Simulation summary

Q: What does LAK ΔSCF on r²SCAN geometries give for a Zn atom (neighbours O at 1.99, 2.02 and 2.06 Å; H at 1.61 Å; nearest metal Zn at 2.69 Å; 1.61 Å from the defect) at an O vacancy holding one H (charge -1; as H on metal; the missing O was bonded to 2 In and 2 Zn; nearest metals In at 1.4 Å, In at 2.3 Å, Zn at 2.4 Å, Zn at 3.1 Å and Zn at 3.1 Å) in amorphous In-Ga-Zn oxide (In:Ga:Zn = 2:1:3) (remark: not checked against measurements; a learned potential made the glass; it may ionize in a larger cell; metals trap two of the electrons, and in HSE06 such forms are almost never as stable as charge +1; without the cell's charged background, about 0.2 eV higher per unit of positive charge)?
A: The core-level Zn 2p binding-energy shift (relative to its element's mean in the defect-free film) is 0.28 eV.

Task: estimate the LAK ΔSCF on r²SCAN geometries result for a Zn atom (neighbours O at 1.91, 2.03 and 2.05 Å; H at 1.67 Å; nearest metal Zn at 2.84 Å; 1.67 Å from the defect) at interstitial H (charge -1; as H on metal; nearest metals Zn at 1.7 Å, In at 2.1 Å, In at 3.0 Å, Zn at 3.3 Å and In at 3.9 Å) in amorphous In-Zn oxide (In:Zn = 2:1) (remark: not checked against measurements; a learned potential made the glass; usually not the lowest form at this charge; without the cell's charged background, about 0.2 eV higher per unit of positive charge).
Answer: core-level Zn 2p binding-energy shift (relative to its element's mean in the defect-free film) -0.09 eV

Q: What does LAK ΔSCF on r²SCAN geometries give for a Zn atom (with a share of the trapped electrons; neighbours O at 1.92, 2.03 and 2.11 Å; nearest metal In at 2.56 Å; 1.76 Å from the defect) at an O vacancy with one H 3.7 Å away (charge -1; as H on metal; the missing O was bonded to 2 In and 2 Zn; the metals nearest to the vacant site are Zn at 1.8 Å, In at 2.0 Å, Zn at 2.3 Å, In at 2.7 Å and In at 3.4 Å) in non-crystalline In–Ga–Zn oxide with [In]:[Ga]:[Zn] = 5:1:6 (remark: not checked against measurements; a learned potential made the glass; it may ionize in a larger cell; metals trap two of the electrons, and in HSE06 such forms are almost never as stable as charge +1; without the cell's charged background, about 0.2 eV higher per unit of positive charge)?
A: The core-level Zn 2p binding-energy shift (relative to its element's mean in the defect-free film) is -0.25 eV.

Q: What does r²SCAN ΔSCF on HSE06 geometries give for a Zn atom (bonded to 4 O at 1.86 to 2.21 Å; 2.7 Å from the defect's centre; 1.2 Å into the amorphous InGaZnO4 from the interface) at an O vacancy with added N (charge +5; 2.8 Å into the amorphous InGaZnO4 from the interface) in a stack of atomistic model 2 of the all-amorphous SiO₂-on-InGaZnO₄ stack (remark: atoms' shifts narrowly missed their lab check; one small model of the interface; includes a wider rearrangement of the stack; an unsure alignment; atoms move off their sites; the defect has rebonded away from its first site)?
A: The core-level Zn 2p binding-energy shift (relative to the mean line inside the amorphous InGaZnO4 without the defect) is 1.77 eV.

Task: estimate the r²SCAN ΔSCF result for the nearest metal to an H on metal at an O vacancy holding one H (charge -1; with two electrons trapped on metals) in non-crystalline In–Ga–Zn oxide with [In]:[Ga]:[Zn] = 2:1:2 (remark: not checked against measurements; a learned potential made the glass; without the cell's charged background, about 0.2 eV higher per unit of positive charge; some sites may ionize in a larger cell; most sites are probably less stable than at charge +1).
Answer: core-level Zn 2p binding-energy shift (relative to its element's mean in the defect-free film, mean over 7 sites where that is Zn) 0.22 eV, core-level Zn 2p binding-energy shift (relative to its element's mean in the defect-free film, lowest of 7 sites where that is Zn) -0.04 eV and core-level Zn 2p binding-energy shift (relative to its element's mean in the defect-free film, highest of 7 sites where that is Zn) 0.56 eV

Task: estimate the r²SCAN ΔSCF result for a Zn atom (neighbours O at 1.95, 1.97, 1.98 and 2.00 Å; nearest metal Ga at 3.16 Å) in a-GaZnO (Ga:Zn = 5:1) (defect-free quenched configuration #8) (remark: not checked against measurements; a learned potential made the glass).
Answer: core-level Zn 2p binding-energy shift (relative to its element's mean in the defect-free film) -0.03 eV

Task: estimate the LAK ΔSCF on r²SCAN geometries result for a Zn atom (neighbours O at 1.91, 1.97, 1.97 and 2.01 Å; nearest metal In at 3.01 Å) in a-InZnO (In:Zn = 5:1) (defect-free quenched configuration #5) (remark: not checked against measurements; a learned potential made the glass).
Answer: core-level Zn 2p binding-energy shift (relative to its element's mean in the defect-free film) -0.19 eV

Q: What does HSE06 ΔSCF on r²SCAN geometries give for a Zn atom (with a share of the trapped electrons; neighbours O at 1.94, 1.97 and 2.01 Å; nearest metal In at 2.50 Å; 3.86 Å from the defect) at interstitial H (charge -1; as a hydroxyl; nearest metals Zn at 2.5 Å, Zn at 2.6 Å, Zn at 2.6 Å, Zn at 2.7 Å and In at 2.7 Å) in amorphous In-Zn oxide (In:Zn = 1:5) (remark: not checked against measurements; a learned potential made the glass; it may ionize in a larger cell; metals trap two of the electrons, and in HSE06 such forms are almost never as stable as charge +1; includes a lasting rearrangement of the glass; without the cell's charged background, about 0.2 eV higher per unit of positive charge)?
A: The core-level Zn 2p binding-energy shift (relative to its element's mean in the defect-free film) is -0.20 eV.

Q: What does HSE06 ΔSCF on r²SCAN geometries give for the (Hf_In–Zn_In) defect complex in bixbyite indium oxide [Ia-3] (charge 0, on the In site with 6 O at 2.13 to 2.23 Å and the In site with 6 O at 2.18 Å, atom: Zn with 6 O at 2.11 to 2.34 Å, part of the defect) (remark: such values missed their lab check, which had only other elements)?
A: The core-level Zn 2p binding-energy shift (relative to Zn on In's site at charge -1) is 0.52 eV.

Task: estimate the LAK ΔSCF on r²SCAN geometries result for a Zn atom (neighbours O at 1.83, 1.86 and 1.97 Å; nearest metal Zn at 2.91 Å; 2.24 Å from the defect) at an O vacancy (charge +2; the missing O was bonded to 1 In and 3 Zn; nearest metals Zn at 2.2 Å, Zn at 2.4 Å, Zn at 2.4 Å, In at 2.6 Å and Zn at 3.1 Å) in a-InZnO (In:Zn = 1:3) (remark: not checked against measurements; a learned potential made the glass; without the cell's charged background, about 0.2 eV higher per unit of positive charge).
Answer: core-level Zn 2p binding-energy shift (relative to its element's mean in the defect-free film) 0.65 eV

Task: estimate the LAK ΔSCF on r²SCAN geometries result for a Zn atom (with a share of the trapped electrons; neighbours O at 2.04, 2.05 and 2.07 Å; nearest metal Ga at 2.42 Å; 5.19 Å from the defect) at interstitial H (charge -1; as a hydroxyl; nearest metals Ga at 2.4 Å, Ga at 2.6 Å, Ga at 2.8 Å, Ga at 2.9 Å and Ga at 3.1 Å) in a-GaZnO (Ga:Zn = 2:1) (remark: not checked against measurements; a learned potential made the glass; metals trap two of the electrons; without the cell's charged background, about 0.2 eV higher per unit of positive charge).
Answer: core-level Zn 2p binding-energy shift (relative to its element's mean in the defect-free film) -0.33 eV

Task: estimate the LAK ΔSCF on r²SCAN geometries result for a Zn atom (neighbours O at 1.89, 1.93 and 1.96 Å; nearest metal Ga at 3.12 Å) in amorphous In-Ga-Zn oxide (In:Ga:Zn = 3:1:1) (defect-free, quenched sample 8) (remark: not checked against measurements; a learned potential made the glass).
Answer: core-level Zn 2p binding-energy shift (relative to its element's mean in the defect-free film) 0.80 eV